Simulation summary

otherwise clean Si(001)-2×1, strained by −3.0% in its plane, reaction BH2* → BH* + H* (decomposition of an adsorbed fragment; the group's H moves to a surface Si atom that is three or more bonds from its site, and its B atom bonds to a surface Si atom that is two bonds from its site) at the two atoms of one dimer (Si-BH2 and Si-H), 2.22 nm² cell
functional: transition-state theory on HSE06-D3(BJ)//r²SCAN+rVV10
remark: r2SCAN+rVV10 missed its lab check on barriers; a state with two lone dangling bonds may have a lower, spin-polarized form; the surface rearranged as it relaxed
log10 k (k in s⁻¹) at 400 °C: -0.6
log10 k (k in s⁻¹) at 600 °C: 2.7
log10 k (k in s⁻¹) at 800 °C: 4.7
log10 k (k in s⁻¹) at 1000 °C: 6.2